Simulation summary

FrBaCrF5 [I4/mmm] was studied in r²SCAN+U+rVV10, where its maximum local magnetic moment equals 2.85 Bohr magnetons, its spontaneous magnetization equals 0.00 T and its energy change from FM to the most stable non-FM ordering equals -69 meV per magnetic atom.